DFT results

When a S interstitial in Pt (space group Fm$\bar{3}$m, #225) (lowest-energy site, S coordinated by 4 Pt) is calculated with DFT-r2SCAN (remark: run without spin, though r2SCAN would give the crystal moments), the q$_{Bader}$(S) is 0.16 e and the Bader atomic volume of sulfur is 10.6 Å3.